Simulation summary

[DFT-PBEsol] BNb11Si11Ta(110) (space group Amm2, No. 38): surface energy = 1.92 J/m²
[r2SCAN+rVV10] NaLiSn2N2 (space group Cm), (010) surface: surface energy = 0.90 J/m²